Q: What does r2SCAN+D3(BJ) give for ordered P2Se0.25S0.75 (P1)?
A: The mean electron mass is 0.32 m_e.

Task: estimate the GAM result for Ba2Ca2SiGeO8 (Pm).
Answer: mean electron mass 0.49 m_e

Task: estimate the DFT (LDA) result for Be2AsN3 (Cmc21).
Answer: mean electron mass 0.53 m_e

Task: estimate the r2SCAN+D3(BJ) result for InBiS3 (Cmc21).
Answer: mean electron mass 0.39 m_e

Q: What does HSE06+D3(BJ) give for P2Se3 (P-3m1) (remark: doubtful)?
A: The mean electron mass is 0.10 m_e.

Q: What does DFT (r2SCAN) give for Cd5ZnS4Se2 (P3m1)?
A: The mean electron mass is 0.14 m_e.

Q: What does DFT (LDA) give for Mg2SnGeN4 (Pmn21)?
A: The mean electron mass is 0.18 m_e.

Q: What does DFT-PBEsol give for Ag3NbSe4 (P-43m)?
A: The mean electron mass is 1.17 m_e.

Task: estimate the r2SCAN+D3(BJ) result for GaAlWO6 (P-31c).
Answer: mean electron mass 1.17 m_e

Q: What does DFT-PBEsol give for Li2YAlSeS3 (Pm)?
A: The mean electron mass is 0.44 m_e.

Q: What does vdW-DF2 give for Fr2Cs2CuBr3 (Cmmm)?
A: The mean electron mass is 0.54 m_e.

Task: estimate the v2-sregTM result for SrCa3S4 (Cmmm) (remark: doubtful).
Answer: mean electron mass 0.42 m_e